{"compound": "the gas-phase dissociative electron attachment e⁻ + MoMeF2 → MoF2 + CH3⁻", "method": "CCSD(T)//ωB97X-D3(BJ)", "remark": "not checked against measurements", "thermodynamic energy threshold E_thr at 0 K [eV]": 2.55}
{"compound": "the gas-phase dissociative ionization e⁻ + AsF4 → AsF3⁺ + F + 2 e⁻", "method": "ωB97M-V//ωB97X-D3(BJ)", "remark": "not checked against measurements", "thermodynamic energy threshold E_thr at 0 K [eV]": 13.75}
{"compound": "dissociation of an isolated CClBr₂I molecule into CClBr₂ and I⁻ upon capture of a free electron", "method": "CCSD(T)//ωB97X-D3(BJ)", "remark": "not checked against measurements", "thermodynamic energy threshold E_thr at 0 K [eV]": -1.30}
{"compound": "gas-phase ion-pair formation e⁻ + SeH(vinyl) → Se(vinyl)⁺ (rearranged) + H⁻ + e⁻", "method": "r2SCAN-D4//ωB97X-D3(BJ)", "remark": "not checked against measurements; a ground state's spin is unsure", "thermodynamic energy threshold E_thr at 0 K [eV]": 10.83}
{"compound": "gas-phase dissociative ionization e⁻ + SiMe2(OSiMe3)2 → (CH3)3SiOSi(CH3)OSi(CH3)3⁺ + CH3 + 2 e⁻", "system": "parent molecule: octamethyltrisiloxane", "method": "ωB97M-V//ωB97X-D3(BJ)", "remark": "not checked against measurements", "thermodynamic energy threshold E_thr at 0 K [eV]": 9.53}
{"compound": "the gas-phase dissociative electron attachment e⁻ + Ta(NtBu)H → TaH⁻ + NtBu", "method": "PBE0-D3(BJ)//ωB97X-D3(BJ)", "remark": "not checked against measurements; a ground state's spin is unsure; lacks the spin-orbit correction", "thermodynamic energy threshold E_thr at 0 K [eV]": 5.26}
{"compound": "gas-phase dissociative electron attachment e⁻ + B(tBu)Cl2 → BCl2 + tBu⁻", "method": "CCSD(T)//ωB97X-D3(BJ)", "remark": "not checked against measurements", "thermodynamic energy threshold E_thr at 0 K [eV]": 4.19}
{"compound": "gas-phase dissociative electron attachment e⁻ + Co(MeCp)H → CoH⁻ + MeCp", "method": "B2GP-PLYP-D3(BJ)//ωB97X-D3(BJ)", "remark": "not checked against measurements; a ground state's spin is unsure", "thermodynamic energy threshold E_thr at 0 K [eV]": 2.97}
{"compound": "the gas-phase dissociative ionization e⁻ + TeOF → TeO + F⁺ + 2 e⁻", "method": "ωB97M-V//ωB97X-D3(BJ)", "remark": "not checked against measurements", "thermodynamic energy threshold E_thr at 0 K [eV]": 21.12}
{"compound": "gas-phase dissociative electron attachment e⁻ + SnMe(SiH3) → SnMe⁻ + SiH3", "method": "PBE0-D3(BJ)//ωB97X-D3(BJ)", "remark": "not checked against measurements", "thermodynamic energy threshold E_thr at 0 K [eV]": 1.23}
{"compound": "gas-phase InH₂⁺ production via e⁻ + InH₂(AsH₃) → InH₂⁺ + AsH₃ + 2e⁻", "method": "B2GP-PLYP-D3(BJ)//ωB97X-D3(BJ)", "remark": "not checked against measurements", "thermodynamic energy threshold E_thr at 0 K [eV]": 6.97}
{"compound": "MoClBr₃⁻ formation by electron attachment to gas-phase MoCl₂Br₃ with loss of a neutral chlorine atom", "method": "B2GP-PLYP-D3(BJ)//ωB97X-D3(BJ)", "remark": "not checked against measurements", "thermodynamic energy threshold E_thr at 0 K [eV]": -0.63}
{"compound": "the gas-phase ion-pair formation e⁻ + SnH3F → SnH3⁺ + F⁻ + e⁻", "method": "r2SCAN-D4//ωB97X-D3(BJ)", "remark": "not checked against measurements", "thermodynamic energy threshold E_thr at 0 K [eV]": 9.42}
{"compound": "gas-phase dissociative electron attachment e⁻ + ZnCl(acac) → Zn(acac) + Cl⁻", "system": "acac: acetylacetonato", "method": "PBE0-D3(BJ)//ωB97X-D3(BJ)", "remark": "not checked against measurements", "thermodynamic energy threshold E_thr at 0 K [eV]": 1.02}
{"compound": "gas-phase dissociative electron attachment e⁻ + SnMe3F → SnMe2F + CH3⁻", "method": "CCSD(T)//ωB97X-D3(BJ)", "remark": "not checked against measurements", "thermodynamic energy threshold E_thr at 0 K [eV]": 2.96}
{"compound": "gas-phase ion-pair dissociation e⁻ + OsOF₃ → OsF₃⁺ + O⁻ + e⁻", "method": "PBE0-D3(BJ)//ωB97X-D3(BJ)", "remark": "not checked against measurements", "thermodynamic energy threshold E_thr at 0 K [eV]": 13.53}
{"compound": "MoCl₃I + Cl⁺ + 2e⁻ channel in the electron ionization of gas-phase MoCl₄I", "method": "B2GP-PLYP-D3(BJ)//ωB97X-D3(BJ)", "remark": "not checked against measurements", "thermodynamic energy threshold E_thr at 0 K [eV]": 14.99}
{"compound": "C₂H₄ + H⁺ + 2e⁻ channel in the electron ionization of gas-phase C₂H₅", "system": "parent molecule: ethyl radical", "method": "B2GP-PLYP-D3(BJ)//ωB97X-D3(BJ)", "remark": "not checked against measurements", "thermodynamic energy threshold E_thr at 0 K [eV]": 15.10}
{"compound": "gas-phase dissociative ionization e⁻ + GaMe2(NSi2H6) → GaMe(NSi2H6)⁺ + CH3 + 2 e⁻", "method": "r2SCAN-D4//ωB97X-D3(BJ)", "remark": "not checked against measurements", "thermodynamic energy threshold E_thr at 0 K [eV]": 9.33}
{"compound": "SeO₂ + Br⁺ + 2e⁻ channel in the electron ionization of gas-phase SeO₂Br", "method": "B2GP-PLYP-D3(BJ)//ωB97X-D3(BJ)", "remark": "not checked against measurements", "thermodynamic energy threshold E_thr at 0 K [eV]": 11.71}
{"compound": "gas-phase CoF₂⁺ production via e⁻ + CoF₂(OH) → CoF₂⁺ + OH + 2e⁻", "method": "PBE0-D3(BJ)//ωB97X-D3(BJ)", "remark": "not checked against measurements", "thermodynamic energy threshold E_thr at 0 K [eV]": 13.14}
{"compound": "the gas-phase dissociative ionization e⁻ + Ir(allyl)(CO)3 → Ir(CO)3⁺ + allyl + 2 e⁻", "method": "ωB97M-V//ωB97X-D3(BJ)", "remark": "not checked against measurements", "thermodynamic energy threshold E_thr at 0 K [eV]": 10.44}
{"compound": "CCl₂I⁻ formation by electron attachment to gas-phase CFCl₂I with loss of a neutral fluorine atom", "method": "B2GP-PLYP-D3(BJ)//ωB97X-D3(BJ)", "remark": "not checked against measurements", "thermodynamic energy threshold E_thr at 0 K [eV]": 2.19}
{"compound": "the gas-phase dissociative electron attachment e⁻ + Y(SMe)3 → Y(SMe)2 + SMe⁻", "method": "PBE0-D3(BJ)//ωB97X-D3(BJ)", "remark": "not checked against measurements", "thermodynamic energy threshold E_thr at 0 K [eV]": 2.11}